Simulation summary

According to r2SCAN+rVV10, a surface Ti atom (bonded to 5 N, and to Ru of the adsorbate; 0.1 Å above the adsorbate-free surface's top heavy atom) beside the adsorbed product of the step Ru(dmbd)(CO)3 → Ru(dmbd)(CO)2* + CO* (dmbd = 2,3-dimethylbutadiene) on clean TiN(100) (coverage 0.86 per nm²) (remark: the product may have lower forms) has a Ti-N bond length (min) of 2.11 Å, a maximum bond distance r_max(Ti–N) of 2.24 Å and a titanium–ruthenium bond distance to the adsorbate of 2.76 Å.